MS1 gives a neutral B interstitial in SrAu4Sb (F-43m) (24-atom cell, from the pure elements) (remark: doubtful: it includes the strain energy of another functional's geometry) a formation energy of 1.08 eV. HSE06 predicts that a neutral Ni monovacancy (V_{Ni}) (site 2 of 2) in Ni₂MgAsO₆ (R3, no. 146) (40-atom supercell, referenced to the pure elements) (remark: doubtful: it includes the strain energy of another functional's geometry) has a formation energy of 4.32 eV. PET-OMat-S+D3(BJ) (machine-learned potential) gives a neutral I vacancy in CaI2 (R-3m) (36-atom cell, I-rich) a formation energy of 3.55 eV. r²SCAN+D3(BJ)-ATM gives neutral Y on the Mg site (Y_{Mg}) (site 1 of 2) in BiYMg₂O₆ (R3, no. 146) (40-atom supercell, referenced to the pure elements) a formation energy of -1.79 eV. HSE06 predicts that neutral Sn on the Ag site (Sn_{Ag}) in Sn₂Ag (I4/mmm, no. 139) (Ag-rich case, periodic cell with 27 atoms) (remark: doubtful: it includes the strain energy of another functional's geometry) has a formation energy of 0.19 eV. PET-OMAD-S (machine-learned potential) gives a neutral Zn monovacancy (V_{Zn}) in ZnLaMg₄ (Pmma, no. 51) (24-atom supercell, referenced to the pure elements) a formation energy of 0.65 eV. r²SCAN+D3(BJ)-ATM predicts that a neutral Y monovacancy (V_{Y}) (next to 3 As, 2 Bi and 1 Se) in BiY₄As₂Se (P2/m, no. 10) (32-atom supercell, referenced to the pure elements) has a formation energy of 3.60 eV. r²SCAN-L gives a neutral Ru monovacancy (V_{Ru}) (next to 9 Al, 4 Ni and 1 Ru) in Al₆NiRu₃ (Amm2, no. 38) (30-atom supercell, referenced to the pure elements) (remark: doubtful: it includes the strain energy of another functional's geometry) a formation energy of 1.51 eV. SCAN+rVV10 gives a neutral Tl vacancy in KTlCl2 (P4/mmm) (32-atom cell, from the pure elements) (remark: doubtful: it includes the strain energy of another functional's geometry) a formation energy of 2.43 eV. r2SCAN gives a neutral Se-on-Pd antisite (site 2 of 3) in Pd3AgSe6 (R3) (40-atom cell, from the pure elements) (remark: doubtful) a formation energy of 1.96 eV. PET-OMAD-S (machine-learned potential) predicts that neutral Ti on the Ta site (Ti_{Ta}) (site 1 of 2) in TiTa₂C₃ (P-3m1, no. 164) (48-atom supercell, referenced to the pure elements) has a formation energy of -0.94 eV. PBEsol gives a neutral Zr monovacancy (V_{Zr}) in TaZr₂Ge₂ (P4/mbm, no. 127) (40-atom supercell, referenced to the pure elements) a formation energy of 4.19 eV. HSE06 gives neutral Mo on the Se site (Mo_{Se}) (site 3 of 6) in MoWTaSe₆ (Cm, no. 8) (27-atom supercell, referenced to the pure elements) (remark: doubtful: it includes the strain energy of another functional's geometry) a formation energy of 4.11 eV. MACE-MPA-0+D3(BJ) (machine-learned potential) predicts that neutral P on the Al site (P_{Al}) (site 4 of 4) in Al₄In₂P₅Sb (Cm, no. 8) (36-atom supercell, referenced to the pure elements) has a formation energy of 2.53 eV. rev-vdW-DF2 predicts that a neutral Hf vacancy in HfPdGe (P63mc) (36-atom cell, from the pure elements) (remark: doubtful: it includes the strain energy of another functional's geometry) has a formation energy of 2.81 eV. PET-OMAD-S (machine-learned potential) gives a neutral Sn self-interstitial (Snᵢ) in SnPdTe₄ (P2/m, no. 10) (24-atom supercell, referenced to the pure elements) a formation energy of 1.00 eV.